DFT results

| crystal | space group | system | functional | E(ε) − E(0) [meV per atom] | direction-averaged in-plane stress σ_ip (positive for tension) [GPa] |
|---|---|---|---|---|---|
| zinc-blende ZnS | F4̄3m | biaxially strained by -0.5% in the (111) plane | r²SCAN | 0.575 | -0.811 |